DFT results

formula & symmetry & system & theory & E_f [eV] \\
\hline
CsMg3CdAs3 & Pmm2, No. 25 & neutral missing Cd atom (VCd), 32-atom supercell, elemental reference states & MACE-MPA-0 (machine-learned potential) & 0.7 \\
Sn5Ge4Si & Cm, No. 8 & neutral missing Sn atom (VSn) (site 1 of 5), 30-atom supercell, elemental reference states & r2SCAN & 2.1 \\